{"formula": "ScZrN2", "sg": "C2/m, monoclinic", "xc": "rSCAN", "average DOS within approximately ±0.4 eV of the Fermi level [states/eV per atom]": 0.219}
{"formula": "Al5P4Sb", "sg": "I-4, tetragonal", "case": "under biaxial strain of -4.5% in the (001) plane", "xc": "PBEsol", "strain energy per atom [meV per atom]": 35.13, "mean biaxial stress (tension positive) [GPa]": -5.950}
{"formula": "In6NP4As", "sg": "R3, rhombohedral", "case": "under biaxial strain of +2% in the (0001) plane", "xc": "r2SCAN+rVV10", "V/N [Å^3/atom]": 24.5}
{"formula": "BaNiF6 (barium hexafluoronickelate(IV))", "sg": "R-3m, rhombohedral", "xc": "LDA", "ΔH_f [eV atom⁻¹]": -2.69}
{"formula": "Ta3Ru", "sg": "Pm-3n, cubic", "xc": "OFR2", "calculated energy gap [eV]": 0.00}
{"formula": "Pb4S2SeTe", "sg": "C2/m", "xc": "PBEsol", "V/N [Å^3/atom]": 28.1}
{"formula": "HP1-silicon disulfide", "sg": "P2_1/c, monoclinic", "xc": "LDA", "calculated lowest direct band-gap energy E_dir [eV]": 2.803}
{"formula": "InAlSb2", "sg": "P-4m2, tetragonal", "case": "pressure: 3 GPa", "xc": "PBEsol", "calculated lowest direct band-gap energy E_dir [eV]": 0.856}
{"formula": "Cs4SnPb3Sb4", "sg": "P3m1, trigonal", "xc": "HSE06", "V/N [Å^3/atom]": 43.0}
{"formula": "Ti2MoC2Si", "sg": "P6_3mc, hexagonal", "xc": "PBEsol", "remark": "without LO-TO splitting", "highest optical phonon frequency at Γ [cm^-1]": 684}
{"formula": "Ga2AlNSb2", "sg": "I-4m2", "xc": "HSE06", "ΔH_f [eV atom⁻¹]": 0.52}
{"formula": "Pt2Cu2Al", "sg": "I4/mmm, tetragonal", "xc": "PET-OMat-S (machine-learned potential)", "remark": "without LO-TO splitting", "highest optical phonon frequency at Γ [cm^-1]": 343}
{"formula": "K3TaSeTe3", "sg": "R3m, rhombohedral", "case": "+2.4% strain applied along the [1-100] axis", "xc": "DD-r2SCANH", "calculated energy gap [eV]": 2.75}
{"formula": "NaLaRuH6", "sg": "F-43m, cubic", "case": "applied [001]–[110] shear of +6.75%", "xc": "HISS", "calculated lowest direct band-gap energy E_dir [eV]": 4.502}
{"formula": "KRhTe2", "sg": "R-3m", "xc": "HSE06", "lattice constant a [Å]": 4.081, "c-axis lattice parameter [Å]": 23.28, "ρ [g cm⁻³]": 5.894, "mean distance to the closest neighbouring atom [Å]": 2.889}
{"formula": "ZrZn2Ge", "sg": "I4/mmm, tetragonal", "xc": "rev-vdW-DF2", "V/N [Å^3/atom]": 17.4}
{"formula": "hexagonal molybdenum disilicide", "case": "under biaxial strain of -2.4% in the (10-10) plane", "xc": "BEEF-vdW", "strain energy per atom [meV per atom]": 25.61, "mean biaxial stress (tension positive) [GPa]": -12.91}
{"formula": "BaAuIn3", "sg": "I4mm, tetragonal", "case": "under biaxial strain of +1% in the (110) plane", "xc": "PET-MAD-S 1.6 (machine-learned potential)", "V/N [Å^3/atom]": 28.1}
{"formula": "Ba4Sn3O10", "sg": "I4/mmm", "xc": "MACE-MPA-0 (machine-learned potential)", "B_0 [GPa]": 116}
{"formula": "Tl2SnZn2Te4", "sg": "C2/m, monoclinic", "xc": "HISS", "calculated lowest direct band-gap energy E_dir [eV]": 1.425, "orientationally averaged effective hole mass (harmonic average) [m₀]": 0.322}
{"formula": "BaAl2Se4", "sg": "Cccm", "xc": "MS0", "remark": "doubtful: it includes the strain energy of another functional's geometry", "ΔH_f [eV atom⁻¹]": -1.46}
{"formula": "LiRuBi2O6", "sg": "R3, rhombohedral", "xc": "PBEsol", "remark": "not the ground state", "lattice constant a [Å]": 5.572, "c-axis lattice parameter [Å]": 13.77, "ρ [g cm⁻³]": 8.367, "mean distance to the closest neighbouring atom [Å]": 2.037}
{"formula": "SrSb3", "sg": "C2/m, monoclinic", "xc": "r2SCAN", "mean first-shell distance at the Sb site [Å]": 2.830}
{"formula": "Ag4NiAu", "sg": "P4/mmm, tetragonal", "case": "fixed Rh4NiAu cell", "xc": "LDA", "average DOS within approximately ±0.2 eV of the Fermi level [states/eV per atom]": 0.370}